First-principles data

Formula & Symmetry & Theory & Energy width ΔE of the hyperbolic window [eV] & Average imaginary part of the interband relative permittivity (800–2500 nm) \\
\hline
SrNbO3 & No. 167 & DFT (r2SCAN) & 0.00 & 0.29 \\
TmPtGa & Pnma & DFT (r2SCAN) & 0.00 & 38 \\
Au8Sn3 & No. 12 & DFT (r2SCAN) & 0.00 & 55 \\
Mg6PtIn & No. 166 & DFT (r2SCAN) & 0.00 & 42 \\
ZrCo5B2 & No. 71 & DFT (r2SCAN) & 0.00 & 52 \\
SrPd4Pt & No. 65 & DFT (r2SCAN) & 0.00 & 38 \\
Cu3Ag & Cmmm & DFT (r2SCAN) & 0.00 & 2.2 \\
LaNiRhZn & No. 160 & DFT (r2SCAN) & 0.00 & 29 \\
SrMg3Pd2 & No. 191 & DFT (r2SCAN) & 0.00 & 32 \\
CuAgZn6 & No. 123 & DFT (r2SCAN) & 0.00 & 24 \\
Y4ZrCu5 & P4/mmm & DFT (r2SCAN) & 0.00 & 35 \\
LaZnGeO & No. 129 & DFT (r2SCAN) & 0.71 & 5.6 \\